ordered W0.5Mo0.5Te2 in P-6m2
functional: r2SCAN+D3(BJ)-ATM
remark: doubtful
CBM effective mass: 0.49 m_0

AlBN2 in R3m, [0001] axis strained uniaxially by +0.5%
functional: LDA
CBM effective mass: 0.41 m_0

MgGeSi2O6 in R3
functional: GGA-PBE
remark: doubtful
CBM effective mass: 1.20 m_0

Cu2ZnZrS4 in I-42m
functional: optB88-vdW
remark: doubtful
CBM effective mass: 0.73 m_0

Al5InTe3Se3, sheet
functional: GGA-PBEsol
CBM effective mass: 0.33 m_0

ordered Mg0.25Cd0.75S in R3m, [0001] axis strained uniaxially by +1.6%
functional: GGA-PBE
remark: doubtful: the differences between the cells may be largely numerical noise or rounding
CBM effective mass: 0.17 m_0

ordered Hf0.5Zr0.5O2 in Pmmn, biaxial ε_∥ = -1%, (001) plane
functional: revTPSS
CBM effective mass: 0.93 m_0

beta-quartz silica, biaxial ε_∥ = +2.4%, (10-10) plane
functional: WC
remark: doubtful: the result may have an error that comes from the set-up or the analysis
CBM effective mass: 1.25 m_0
expt.: SiO2 (amorphous): electron mass 0.5 m_e (film, tunnelling effective mass, thermally grown thin oxide, Fowler-Nordheim tunnelling)